First-principles data

formula & system & functional & remark & result \\
\hline
α-Ta(110) grown on β-BaCu$_{4}$S$_{3}$(021) & - & r2SCAN+rVV10 & - & shortest distance across the interface 2.40 Å; interfacial dipole 1.20 eV \\
F-43m GaAs(110) on F-43m SiGe(110), fit 2 & - & r2SCAN+rVV10 & this method missed its lab check & valence-band edge of GaAs above that of SiGe -0.33 eV; conduction-band edge of GaAs above that of SiGe -0.09 eV \\
Cu(001)/SrMoO$_{4}$(112) stack & - & r2SCAN+rVV10 & - & interfacial distance 1.38 Å \\
Y$_{3}$Ge$_{5}$ contact to Ga$_{2}$AsSb(001) & - & r2SCAN with HSE06 band edges & this method failed a lab check: a barrier's change between two contacts on one III–V crystal; this method failed a lab check: a barrier's change between two nitrides or other such compounds on Si or Ge & electron Schottky barrier -0.06 eV; hole Schottky barrier 0.47 eV \\
cubic ZrO$_{2}$(110) (distorted by relaxation) grown on rutile-type IrO$_{2}$(100) & - & r2SCAN+rVV10 & this method missed its lab check & normal component of the film's electronic dielectric tensor 5.31 \\
a-ZrO$_{2}$ with a largely disordered Zn$_{3}$Ta overlayer, with 4.5 interfacial O atoms per nm² & - & DFT (r2SCAN) & a learned potential made the glass; this method failed its lab check & metal gate effective work function 3.986 eV \\
a-Ta$_{0.8}$Ca$_{0.2}$O$_{1.6}$N$_{0.4}$/GaN interface & - & dielectric-dependent PBE0 & a learned potential made the glass & computed dielectric film band gap (E$_{g}$) 4.417 eV \\
La_Ti substitutional defect at the Ti$_{3}$SiC$_{2}$(0001)//4H-SiC(0001) interface & 0.76×10¹⁴ per cm² & DFT (r2SCAN) & an idealized interface; this method failed its lab check on Si and Ge & dopant energy at the interface relative to that in bulk Ti$_{3}$SiC$_{2}$ 2.69 eV; change in electron barrier height upon doping 0.14 eV \\
R-3m Bi2Se3(0001) on I-42d SiO2(110) & - & r2SCAN+rVV10 with HSE06 band edges & - & valence-band edge of Bi$_{2}$Se$_{3}$ above that of SiO$_{2}$ 3.76 eV \\
tetragonal LaOBr(001) grown on ML MoSe$_{2}$ & - & r2SCAN+rVV10 & this method missed its lab check & normal component of the film's electronic dielectric tensor 4.27 \\
erbium dihydride deposited on β-Ga$_{2}$O$_{3}$(001) & - & DFT (r2SCAN) & - & interfacial energy -3.91 J m⁻² \\
t-ZrO$_{2}$(100) on a cubic FeSi(110) substrate & - & r2SCAN+rVV10 with HSE06 band edges & - & valence-band edge of ZrO$_{2}$ above that of FeSi -3.37 eV; conduction-band edge of ZrO$_{2}$ above that of FeSi 0.87 eV \\